Calculated properties

r2SCAN gives tetragonal LaAg5F8 (I-4m2) (remark: doubtful) a hole eff. mass (directional harmonic avg.) of 3.990 m_e.